DFT results

monoclinic GaMgN3Si (space group Cc, monoclinic), -1% (001) biaxial strain; r2SCAN meta-GGA (remark: doubtful); harmonic mean of the directional hole effective masses 1.289 m₀
MoTe2, nanosheet; AM05; WF 4.39 eV
Fe3Pd3Mn2 (space group Pmmm), +1.6% biaxial strain in the (001) plane; r2SCAN meta-GGA (remark: not the ground state; doubtful); strain energy 4.372 meV per atom
hexagonal BaGe5 (space group P6/mmm, hexagonal); HSE06 hybrid DFT; ΔHf -0.12 eV per atom
monoclinic C34H16 (space group P21/c, monoclinic), -0.75% (001) biaxial strain; PBEsol+D3(BJ); conduction-band effective mass 1.38 m₀
orthorhombic Fe3NiPtTi (space group Amm2, orthorhombic); MACE-MPA-0 (machine-learned potential); bulk modulus K 173 GPa
trigonal C5Nb2Si2V (space group P3m1, trigonal); r2SCAN meta-GGA; calculated band gap Eg 0.00 eV
rhombohedral AsHSr (space group R3m, rhombohedral), +1.5% (0001) biaxial strain, out-of-plane dimension fixed; HSE06 hybrid DFT; average nearest-neighbor distance 1.963 Å; d_min(As–first shell) 1.545 Å; maximum distance from As to its first-shell neighbors 1.545 Å